Calculated properties

When the elementary step CH3CH(CH3)OH* ⟶ CH3CH(CH2)OH* + H* on a Ru(0001) surface precovered with 4-isopropyltoluene at 0.6 nm⁻² (1.59 nm² cell, cymene: p-cymene) is calculated with rev-vdW-DF2, the carbon-hydrogen distance in the activated complex (bond being broken) is 1.50 angstrom, the magnitude of the TS imaginary frequency with the slab atoms held fixed is 963 cm-1, the net Bader charge of the adsorbate at the transition state is -0.15 e and the zero-point energy correction to the forward activation energy is -0.15 eV.

We ran DD-PBE0 on HSE06 geometries on interstitial Ru in α-Al2O3 (space group R-3c) (charge +3, spin 1/2, about C1 symmetry, nucleus: Ru with 6 O at 1.93 to 2.07 Å and 1 Al at 2.26 Å, part of the defect and with the most spin) and found that its Voronoi atomic spin population ρ is 0.824 electrons.

When an N atom (in C6H18N3Zr; bonded to 2 C and Zr; one of 3 alike) of the adsorbed product of the step O-H* + Zr(NMe2)4 → O-Zr(NMe2)3* + HNMe2 on hydroxylated wurtzite ZnO(10-10) with 3.0 terminal OH, 3.0 bridging OH and 3.0 H2O per nm² (0.75 nm⁻² coverage) is calculated with r2SCAN ΔSCF on r2SCAN+rVV10 geometries (remark: its lab check passed, but had no case like this; the product may have lower forms), the binding energy Eb of the nitrogen 1s level with respect to the vacuum level of the surface without adsorbates (calibrated to one measured line) is 402.08 eV.

When a defect pair of a fluorine-on-oxygen substitution and an oxygen vacancy in alpha-quartz O2Si (space group P3_221) (total spin moment of 0 μB in the +3 charge state and 1 μB in the +2 charge state, with a metastable structure in the +2 charge state) is calculated with DD-r2SCAN (remark: one charge is never the lowest (negative U); the pair isn't bound at some charges; an unsure charge correction; one vibration describes it poorly; other motions may carry the capture; the carrier changes its orbital on the way; from an extrapolated curve; such barriers missed their lab check, and real ones can be far lower), the activation barrier for capture of a hole at charge +2, Marcus model is 0.13 eV.

When a C atom (in C7H5CoO2; bonded to O and Co, and to N of the surface) of reacted CoCp(CO)2 (turned into C7H7CoNO2 (with NH2 from the slab, on Hf)) on aminated monoclinic HfO2(001), with 3.8 bridging NH2 and 3.8 bridging OH per nm² (coverage 0.95 per nm²) is calculated with HSE06 ΔSCF on r2SCAN+rVV10 geometries (remark: not checked against measurements; the surface is metastable, as it has a lower form; other products may be lower; less sure, as electrons probably drifted into a level that the hole pulls down), the core-level C 1s binding-energy shift (relative to C bonded to O and Co in gaseous CoCp(CO)2) is -1.45 eV.

When the reaction HCl(g) → Cl(surface) + 1/2 H2(g) on Cl-adsorbed GaN(10-10) (θ = 4.1 Cl/nm², initially adsorbate-free surface) (lateral cell area of 0.99 nm²) is calculated with r2SCAN+rVV10 (remark: not checked against measurements), the mean energy of reaction for building up this coverage from zero is -0.65 eV.

We ran r2SCAN+rVV10 on the reaction H2O → OH* + H* (dissociative adsorption) on bare GaAs film surface, (110) orientation (1.35 nm² slab cell) and found that its net Bader charge of the reacting Ga atom at the saddle point is 1.02 e, its net Bader charge of the reacting As atom at the saddle point is -0.53 e, its net Bader charge of the reacting O atom at the saddle point is -1.17 e and its net Bader charge of the reacting H atom at the saddle point is 0.11 e.

We ran rev-vdW-DF2 on the surface step H2* → 2 H* over the Si-terminated (112) facet of the tetragonal polymorph of WSi2 carrying 8.0 Cl per nm² (simulation cell of 1.24 nm² in the surface plane) (remark: the layer has a lower arrangement that the search missed; the surface itself rearranges; may include a further rebuilding of the surface; the saddle is mainly another motion than the bond's breaking) and found that its breaking H–H bond length in the transition state is 0.77 angstrom, its magnitude of the TS imaginary frequency with the slab atoms held fixed is 378 cm-1, its net Bader charge of the adsorbate at the transition state is -0.01 e and its zero-point energy correction to the forward activation energy is 0.04 eV.

We ran HISS on a vacant As site close to the coherent, pseudomorphic In0.5Al0.5As/In0.5Ga0.5As(001) interface (z = 5.1 Å into In0.5Al0.5As, with z = 0 at interface 1, site surrounded by 2 Al and 2 In nearest neighbours) (remark: one site in one model; one charge is only metastable; the defect moves or rebonds away from this site; not converged with the cell's size; the same calculation in HSE06 missed its lab check) and found that its defect transition level (-1/-3) above EV of In0.5Ga0.5As is 1.38 eV.

We ran RPBE on rescaled rev-vdW-DF2 geometries on tetragonal MoSi2(110) (Mo/Si-terminated) with O in a subsurface interstitial site (most favorable subsurface site in the 2.15–4.3 Å depth range for the most weakly adsorbed atom at a coverage of 5.6 O atoms per nm² (3 per supercell), the rest left on the surface) (remark: the same calculation in rev-vdW-DF2 missed its lab check on pure metals) and found that its energy relative to adsorbed O is 3.86 eV.

When the conversion of the adsorbed copper complex Cu(dmap)2 into Cu(CH3N(CH3)CH2C(CH3)O)(dmap)* + H* on Al-terminated θ-CuAl2(001) bearing 2.7 CH3CH(CH2)CH3 per nm² (1.83 nm² cell, dmap: 1-dimethylamino-2-propoxide) is calculated with r2SCAN+rVV10//rev-vdW-DF2 (remark: the same calculation in rev-vdW-DF2 missed its lab check on clean surfaces' barriers; the surface itself rearranges; the layer rearranges into a higher form than its reference, and a lower one may exist; the search may have missed a lower arrangement of the layer), the transition-state energy relative to the adsorbed reactant is 1.67 eV.

We ran PBE0-D3(BJ)//ωB97X-D3(BJ) on the gas-phase ligand exchange Ti(N(CH3)2)3Cp + Si2H6 → TiH(N(CH3)2)2Cp + CH3N(CH3)SiH2SiH3 (remark: not checked against measurements) and found that its heat of reaction ΔH at 298 K is 35.0 kJ/mol.

When an Ag monomer on the bare WC(0001) surface with W termination is calculated with transition-state theory on RPBE with r2SCAN+rVV10's prefactor (remark: the same calculation in r2SCAN+rVV10 missed its lab check on barriers; only a scale, as the barrier is under 3 kT), the jump rate per path along the easiest diffusion direction at 250 °C is 1.2e+11 s⁻¹ and the jump rate per path along the easiest diffusion direction at 400 °C is 2.1e+11 s⁻¹.

We ran DD-PBE0 on HSE06 geometries on F on O's site next to Mg on Ga's site in beta-Ga2O3 (space group C2/m) (charge +1, spin 1/2, on the O site with 3 Ga at a mean 1.91 Å and the Ga site with 6 O at a mean 2.00 Å, about C1 symmetry, nucleus: O with 2 Ga at 1.92 to 2.11 Å and 1 Mg at 2.13 Å, with the most spin) and found that its ¹⁷O isotropic hyperfine coupling constant is -54.2 MHz, its anisotropic part b of the ¹⁷O hyperfine interaction (A∥ = a_iso + 2b) is -131 MHz, its ¹⁷O quadrupole coupling constant is -14.2 MHz and its Voronoi atomic spin population ρ is 0.887 electrons.

When the band of the Ge-H stretch of GeH bonded to three Si (one mode per cell) at the reacting site after the step O-H* + SiMe3(NMe2) → O-SiMe3* + HNMe2 on Si0.5Ge0.5(100) with OH at each dimer's Si site and H at its Ge site, arranged on alternate sides of the dimer row (lateral cell size 1.2 nm²) is calculated with r2SCAN+rVV10 (remark: one random arrangement of the alloy; the product may have lower forms), the vibrational frequency in the harmonic approximation is 2079 cm-1, the anharmonic vibrational frequency in the Morse approximation is 1998 cm-1 and the harmonic wavenumber with deuterium substituted for hydrogen is 1480 cm-1.

When a Ga atom (bonded to 4 O; 3.93 Å from the defect) at an O vacancy (charge 0; the missing O was bonded to 2 In, 1 Ga and 1 Zn; nearest metals Zn at 1.7 Å, Ga at 2.0 Å, In at 2.4 Å, In at 2.6 Å and Ga at 3.2 Å) in In-Ga-Zn oxide (amorphous, 4:1:1 metal atomic ratio) is calculated with r2SCAN meta-GGA (remark: not checked against measurements; a learned potential made the glass; with the core hole its sign may differ), the Ga 1s binding energy shift in the initial-state approximation, relative to the Ga mean in the pristine film is 0.21 eV and the change in the atom's initial-state Ga 1s binding energy on introducing the defect is 0.15 eV.

We ran r2SCAN meta-GGA on interstitial B in Mo2C (space group Pbcn) (most stable site, B next to 6 Mo and 2 C, B taken from B2H6 with release of H2) (remark: not checked against measurements) and found that its solution energy without ZPE correction is 0.82 eV and its zero-point-corrected energy of solution ΔE_sol is 0.50 eV.

When the etch step Br2(g) → Br (on 1 In and 1 Zn) + Br (on 1 O) (Br2 breaking its Br-Br bond) on unpassivated surface of amorphous InGaZnO4 (periodic slab with a lateral area of 1.16 nm²) is calculated with rev-vdW-DF2//r2SCAN+rVV10 (remark: not checked against measurements; a lower path may exist; one patch of a glass that a learned potential made), the reaction barrier measured from the adsorbed initial state is 0.46 eV and the backward activation energy Ea,b is 0.07 eV.

When the reaction As(CH3)3(g) → As(CH3)2* + CH3* (dissociative adsorption; As(CH3)2 goes to the Sb atom and CH3 to the Ga atom) at two bonded surface atoms (bare Ga and bare Sb) on clean GaSb(110) (1.58 nm² cell) is calculated with RPBE//r2SCAN+rVV10 (remark: not checked against measurements; one fragment hasn't reached its own site; other bonds change too), the energy of reaction, from isolated reactants to product is 2.02 eV.

We ran rev-vdW-DF2 on an ordered monolayer of the thiol C12H10S (R-SH → RS* + H*, R = biphenyl-4-yl, H* on a surface anion) on pristine (10-10) face of AlN (3.24 molecules/nm², 1 per cell) (remark: this kind of calculation missed its lab check; such changes were mostly too negative) and found that its vacuum level shift ΔE_vac on coating, excluding band bending is -0.48 eV.

When an added Al atom in RuAl (space group Pm-3m) (having taken the site of one Ru, which it pushed off) is calculated with PBEsol + dilute-defect thermodynamics (remark: not checked against measurements; may not be converged with the cell's size; may depend on the cell's size), the low-temperature effective formation energy at exact stoichiometry is 5.77 eV.

We ran HSE06 ΔSCF on an O atom (bonded to 1 Hf at 1.92 Å and 1 Zr at 1.97 Å with an angle of 118°; 2.6 Å from the defect's centre; 0.4 Å into the orthorhombic Hf0.5Zr0.5O2 from the interface) at an O vacancy (charge -2; 3.0 Å into the orthorhombic Hf0.5Zr0.5O2 from the interface) in a stack of Hf0.5Zr0.5O2 (orthorhombic, (100) orientation) on SiO2 (amorphous) (remark: atoms' shifts narrowly missed their lab check; one small model of the interface; the alloy is an ordered stand-in) and found that its chemical shift of the O 1s line relative to its mean in defect-free orthorhombic Hf0.5Zr0.5O2 is -1.45 eV.

We ran rev-vdW-DF2 on *HCOOH → *COOH + *H on C6H6*-precovered Mo(321), 1.2 C6H6* nm⁻² (simulation cell of 1.67 nm² in the surface plane) and found that its carbon-hydrogen distance in the activated complex (bond being broken) is 1.42 angstrom, its magnitude of the TS imaginary frequency with the slab atoms held fixed is 524 cm-1, its net Bader charge of the adsorbate at the transition state is -0.96 e and its zero-point energy correction to the forward activation energy is -0.13 eV.

When heavily doped InGaZnO4 (R3m) in which 3.1×10²¹ germanium atoms per cm³ replace 25% of the zinc atoms (crystal with separate Ga and Zn layers, neutral dopants in a periodic supercell, undoped r2SCAN lattice parameters, Cs site symmetry, without SOC) is calculated with LAK on r2SCAN geometries (remark: not checked against measurements; the host is distorted throughout the cell; one dopant per cell can't show mixed charge states), the number of free carriers per dopant atom in the host bands is 0.00.

When an In atom (bonded to 6 O at 2.13 to 2.42 Å) in amorphous In-Zn oxide (In:Zn = 1:2) (defect-free, quenched sample 7) is calculated with HSE06 on r2SCAN geometries (remark: such values missed their lab check, which had only other elements; a learned potential made the glass; the sign means little, as η is near 1), the QCC C_Q for In-115 is -186 MHz.

When the reaction O3* → O2* + O* on Ir(111) precovered with 1.9 acac per nm² (1.61 nm² cell, acac: acetylacetonate) is calculated with r2SCAN+rVV10//rev-vdW-DF2 (remark: not checked against measurements; an adsorbed state may be short-lived; it may split as it lands), the energy change of the surface reaction, each species adsorbed on its own is -2.46 eV.

We ran r2SCAN+rVV10 on the ligand transfer O* + Hacnac → O-H* + acnac* (acnac = 4-iminopent-2-en-2-olate), which hands acnac to a top Sn atom (originally bonded to 5 O) on bare rutile SnO2(110) (1.29 nm² cell) (remark: sensitive to the slab's thickness) and found that its r(N-Sn) at the TS, bond formed is 2.28 angstrom, its r(H-O) at the TS, bond formed is 1.35 angstrom, its r(H-N) at the TS, bond broken is 1.21 angstrom and its lower-bound estimate of the imaginary harmonic frequency at the transition state is 939 cm-1.

When the reaction Rh(acac)3* → Rh(acac)2* + acac* on Rh(211) precovered with 1.1 acac per nm² (1.78 nm² cell, acac: acetylacetonate) is calculated with rev-vdW-DF2 (remark: this method missed its lab check on clean surfaces' barriers; DFT didn't follow the whole path; the clean surface's value is doubtful), the TS energy shift, covered minus clean surface, gas-referenced is 0.50 eV.

When a bismuth-on-tantalum substitution in NTa (space group P-62m) (lowest of the nonequivalent sites, elemental-reference or zero-vacancy-energy bounds for the rich limits, equilibrium with other compounds disregarded) is calculated with optB86b-vdW on r2SCAN geometries (remark: not checked against measurements; may not be converged with the cell's size), the Bi impurity formation energy in the Ta-rich limit, referenced to bulk Bi is 5.08 eV and the Bi impurity formation energy in the N-rich limit, referenced to bulk Bi is 2.40 eV.

We ran RPBE on rescaled r2SCAN geometries on an interstitial nitrogen atom in Al2Pt (space group Fm-3m) (N2 partial pressure of 1 bar, provided no compound precipitates) (remark: not checked against measurements; the lowest interstitial has a host atom off its site, which may take a high barrier to reach; in the undisturbed crystal it would dissolve less, bind to vacancies much more strongly and perhaps move faster) and found that its log₁₀ ceq (dissolved N atoms per host atom, T = 100 °C) is -15.9, its log₁₀ ceq (dissolved N atoms per host atom, T = 400 °C) is -10.3 and its log₁₀ ceq (dissolved N atoms per host atom, T = 800 °C) is -7.7.

We ran r2SCAN meta-GGA on a defect pair of a phosphorus-on-carbon substitution and a phosphorus-on-silicon substitution in 4H-CSi (4H polytype, charge 0, Cs symmetry, local vibrational mode: the 2nd highest of 3, mostly of atoms other than the defect's P, in a phonon gap) and found that its squared amplitude of the normalised mass-weighted eigenvector on a C atom 1.82 Å from the defect P, larger of 2 such values is 0.46, its mode KE fraction on one C at 1.82 Å from defect P (lower of 2 values) is 0.10, its squared amplitude of the normalized mass-weighted eigenvector on a Si atom 2.54 Å from the defect P is 0.08, its squared amplitude of the normalized mass-weighted eigenvector on a C atom 1.81 Å from the defect P is 0.06 and its KE(defect P)/KE(mode) is 0.04.

We ran r2SCAN meta-GGA on an O atom (bonded to 3 In; 3.75 Å from the defect) at an O vacancy (charge +2; the missing O was bonded to 3 In; nearest metals In at 2.2 Å, In at 2.4 Å, In at 2.6 Å, In at 3.0 Å and In at 3.4 Å) in non-crystalline In2O3 (remark: not checked against measurements; a learned potential made the glass; without the cell's charged background, about 0.2 eV higher per unit of positive charge; with the core hole its sign may differ) and found that its O 1s binding energy shift in the initial-state approximation, relative to the O mean in the pristine film is -0.21 eV and its change in the atom's initial-state O 1s binding energy on introducing the defect is -0.07 eV.